Within a collision-limit estimate on ωB97M-V//PBE0-D3(BJ), the gas-phase reaction SnMe3(OEt) → SnMe2(OEt) + Me (remark: not checked against measurements) is found to have a log10 of an upper bound on the high-pressure rate constant in s⁻¹ (200 °C) of -13.5, a log10 of an upper bound on the high-pressure rate constant in s⁻¹ (300 °C) of -7.9 and a log10 of an upper bound on the high-pressure rate constant in s⁻¹ (400 °C) of -4.0.

thermal ALD of ruthenium on (0001)-oriented ruthenium by successive exposures to [Ru(η⁴-2,3-dimethylbutadiene)(CO)3], O2 and H2 (doses: 10 Pa for 2 s then 100 Pa for 10 s then 100 Pa for 10 s, with 5 s purges, dmbd: 2,3-dimethylbutadiene) was studied in a mean-field microkinetic model on RPBE//rev-vdW-DF2 (worse than guessing on published processes) (remark: this model missed its lab check; the model has no sink for the precursor's carbon, so any that stays limits growth; self-limited growth), where its net Ru growth per cycle (200 °C) equals 2.0 atoms/nm², its net Ru growth per cycle (300 °C) equals 1.9 atoms/nm² and its net Ru growth per cycle (400 °C) equals 0.76 atoms/nm².